- RaFe2F7 (P-1): r2SCAN+U calculated E_gap 0.56 eV
- C14H16O2 (P21): HSE06 calculated E_gap 5.16 eV
- BaSrPtSi (R3m): r2SCAN+rVV10 calculated E_gap 0.00 eV
- Sr2Cr2O7 (C2/m): r2SCAN+U calculated E_gap 0.51 eV
- Hg2SnSe4 (I-4): HSE06 calculated E_gap 1.01 eV
- 6H-perovskite Ba3SmRu2O9: HSE06 (remark: 4f levels left out) calculated E_gap 1.46 eV
- CrZn2Al8 (C2/m): r²SCAN calculated E_gap 0.00 eV
- AuSnSe2 (R-3m): r2SCAN+rVV10 calculated E_gap 0.00 eV